Q: What does PBEsol give for trigonal WMo3N4 [P-3m1]?
A: The E_form is -0.57 eV atom⁻¹.